r2SCAN meta-GGA predicts that Y3Pt4Ga4 (space group Immm) has a per-atom electron population of the occupied Y(4d) states of 2.0, an EF-referenced center of mass of the occupied Y 4d partial DOS of -2.97 eV, a per-atom electron population of the occupied Pt(5d) states of 9.0, an EF-referenced center of mass of the occupied Pt 5d partial DOS of -3.70 eV, a per-atom electron population of the occupied Ga(4s) states of 1.1 and an EF-referenced center of mass of the occupied Ga 4s partial DOS of -6.90 eV. r2SCAN shifted to the HSE06 gap predicts that Cs2RbHgH5 (space group No. 140) has an absorption threshold for vertical transitions at α = 1 μm⁻¹ of 3.94 eV, a calculated absorption onset energy minus bandgap of 0.37 eV, an absorption threshold for vertical transitions at α = 10 μm⁻¹ of 4.82 eV, an absorption coefficient at 589 nm from direct transitions of 0.00 per μm and a η_max of an ideal 0.5 μm thick solar cell (direct transitions only) of 0.4 %. r2SCAN meta-GGA gives Sr2PdPt3Al4 (space group No. 115) an EFG Vzz (Sr) of 1.77 ×10²¹ V/m², an EFG asymmetry parameter η at the Sr site of 0.64, an absolute value of the nuclear quadrupole coupling constant of strontium of 13.1 MHz, a highest ν_NQR(Sr) of 2.11 MHz, an EFG Vzz (Pd) of 11.6 ×10²¹ V/m² and an EFG asymmetry parameter η at the Pd site of 0.00. r2SCAN meta-GGA gives In5Pb3 (space group No. 123) an intraband plasma frequency of 8.11 eV, a r.m.s. Fermi speed of 12.2 ×10⁵ m/s, an electrical resistivity times electron MFP of 9.64 ×10⁻¹⁶ Ω m², a lowest Drude plasma frequency of 7.65 eV, a largest principal value of ωp of 8.33 eV and a best-axis ρλ of 8.94 ×10⁻¹⁶ Ω m². r2SCAN meta-GGA predicts that NaAg2InF6 (space group No. 14) has an energy above hull (E_hull) of 0.0 meV/atom, a cohesive energy of 3.66 eV atom⁻¹ and a density of 5.50 g cm⁻³. r2SCAN shifted to the HSE06 gap gives BaPbBr2F2 (space group No. 99) a RI (long-wavelength limit) of 1.97, an optical permittivity ε_opt of 3.90, a n(589 nm) of 2.03, a Δn (long-wavelength limit) of 0.062, a birefringence at 589 nm of 0.070 and an Abbe value of 25. r2SCAN+U shifted to the HSE06 gap gives brownmillerite (tetracalcium aluminoferrite) a RI (long-wavelength limit) of 1.90, an optical permittivity ε_opt of 3.62, a n(589 nm) of 1.95, a Δn (long-wavelength limit) of 0.104, a birefringence at 589 nm of 0.123 and an Abbe value of 24. As measured, it has a refractive index of 2.01 (brownmillerite). r2SCAN meta-GGA predicts that Zr3Au2In (space group No. 123) has a net spin magnetisation including spin-orbit coupling of 0.09 μB per formula unit. HSE06 hybrid DFT gives C17H23NO4 (space group No. 1) a calculated Eg^dir of 5.30 eV and a calculated band-gap energy (incl. SOC) of 5.18 eV. r2SCAN+rVV10 predicts that silver selenide (space group No. 129) has a m*_DOS (electrons) of 0.27 m₀, an effective DOS Nc (T = 300 K) of 3.4e+18 cm^-3, a gap to the next-higher conduction band of 0.70 eV, an effective mass of holes of 0.41 m₀, a density-of-states mass md* for holes of 0.72 m₀ and an effective DOS Nv (T = 300 K) of 1.5e+19 cm^-3. Measurements on Ag2Se (P212121) find a hole mass of 0.54 m_e. r2SCAN+rVV10 gives Ca4BiSbN (space group No. 107) a shortest Ca–N bond length of 2.39 Å, a shortest Ca–Bi bond length of 3.23 Å and a shortest Ca–Sb bond length of 3.23 Å. r2SCAN meta-GGA gives Ca3Ni2In7 (space group No. 65) an EFG Vzz (Ni) of -1.84 ×10²¹ V/m², an EFG asymmetry parameter η at the Ni site of 0.01, an absolute value of the nuclear quadrupole coupling constant of nickel of 7.20 MHz and a highest ν_NQR(Ni) of 3.60 MHz.